DFT results

Compound & Symmetry & Case & Theory & Remark & Result \\
\hline
GaAl3P4 & P-43m & (100) surface, ending in Al (out of GaAl) over 2 P, from the bulk band edges & HSE06 & - & electron affinity χ 3.5 eV \\
VMnNiPt(111) surface & Pmmm & top layer VMnNiPt, then VMnNiPt & r2SCAN & - & workfunction 4.8 eV \\
AgCd2InSe4 & I-42m & Cd vacancy & HSE06 & further charges may be stable & transition level ε(-/2-) measured from the VBM 0.53 eV; transition level ε(-/2-) measured down from the CBM 0.67 eV \\
Ca2BiF & P2_1/c & carbon atom occupying a bismuth lattice site & r2SCAN+rVV10 with HSE06 band edges & further charges may be stable & E_ZPL (electron capture, initial charge 0) 1.09 eV; lattice relaxation energy for electron capture by the 0 charge state 0.38 eV; ⟨ħω⟩ (e⁻ capture, initial q = 0) 29 meV; lower limit on the Huang–Rhys factor for electron capture by a center of charge 0 13.1; classical ΔE_b for nonradiative electron capture at charge 0 0.33 eV; emission peak energy for radiative electron capture in charge state 0 0.71 eV \\
AgBi3O2(PO4)2 & P1 & bismuth antisite on the silver site & r2SCAN with HSE06 band edges & further charges may be stable & transition level ε(2+/+) measured from the VBM 2.61 eV; transition level ε(2+/+) measured down from the CBM 1.12 eV \\
1T-tin diselenide & - & fluorine atom occupying a selenium lattice site & r2SCAN+rVV10 with HSE06 band edges & - & transition level ε(+/0) measured from the VBM 1.28 eV; transition level ε(+/0) measured down from the CBM 0.02 eV \\
zinc-blende GaAs & F-43m & O on As's site next to a vacancy of Ga & r2SCAN & v_Ga can rearrange into a lower defect & pair binding energy (O_As⁺ + V_Ga⁻ -> (O_As-V_Ga)⁰, positive means attraction) 1.50 eV; pair binding energy (O_As⁺ + V_Ga²⁻ -> (O_As-V_Ga)⁻, positive means attraction) 1.75 eV; pair binding energy (O_As⁺ + V_Ga³⁻ -> (O_As-V_Ga)²⁻, positive means attraction) 1.96 eV \\
LaFeB & P4/nmm & - & r2SCAN+rVV10 & - & exfoliation energy normalised by in-plane area 73.3 meV Å⁻²; exfoliation energy E_exf 145 meV/atom; N(E_F) of the monolayer 0.32 per eV per atom; work function W of the 2D sheet 3.33 eV; net magnetic moment of the monolayer 1.99 μB per formula unit \\
YVO4 & Cmcm & Mg on Y's site & r2SCAN with HSE06 band edges & - & emission linewidth at room temperature for electron capture by the 0 charge state 0.74 eV \\
β-WB & Cmcm & dilute O solute on B's site & r2SCAN & with a chemical potential of -0.66 eV for the replaced atom & heat of solution ΔH_sol from the pure element 0.22 eV \\
MgCd7Te8 & F-43m & neutral cadmium vacancy, 4b lattice site, (x, y, z) = (0.5, 0.5, 0.5), Cd-rich chemical potential limit & r2SCAN+rVV10 & - & E_f 2.9 eV \\
Ba7Zr(BO3)6 & R-3 & Zr on Ba's site, site 3a at 0 0 0 & HSE06 & further charges may be stable & transition level ε(2+/+) measured from the VBM 4.84 eV; transition level ε(2+/+) measured down from the CBM 0.90 eV \\